crystal & case & method & remark & result \\
\hline
Si(100)-(2×1) surface made up of H–Si–Si–NH$_2$ dimers with all NH$_2$ groups on one side of the row & band of the bend of SiH bonded to three Si (mixed with the Si-N stretch of NH2 bonded to Si; 7 modes per cell) at the reacting site after the step N-H* + HfCl4 → N-HfCl3* + HCl, simulation cell of 1.2 nm² & GGA-PBEsol & not checked against measurements; the product may have lower forms; less sure, as it couples to atoms that were held; rough, from few k-points & infrared intensity (per cell, summed over both in-plane directions) 1600 km/mol \\
α-cristobalite SiO$_2$(101) with a single-silanol density of 4.9 nm⁻² & band of the C-C stretch of CH2 bonded to C and Si (mixed with the rock of CH3 bonded to C; C-C stretch of CH3 bonded to C; the lower in wavenumber of 2 such; one mode per cell) at the reacting site after the step O-H* + Si(nPr)(OMe)3 → O-Si(nPr)(OMe)2* + MeOH, simulation cell of 1.6 nm² & GGA-PBEsol & not checked against measurements; the product may have lower forms; rough, from few k-points & infrared intensity (per cell, summed over both in-plane directions) 8.5 km/mol \\
β-Si3N4(0001) with 6.0 NH2 and 6.0 NH per nm² & band of the Si-Cl stretch of Cl bonded to Si (mixed with the torsion of NH2 bonded to Si; skeletal bend at Si bonded to two C, Cl and N; one mode per cell) at the reacting site after the step N-H* + SiMe3Cl → N-SiMe2Cl* + CH4, 1.5 nm² cell & r2SCAN+rVV10 & not checked against measurements; the product may have lower forms; less sure, as it couples to atoms that were held & infrared intensity (per cell, field normal to the surface) 4.2 km/mol \\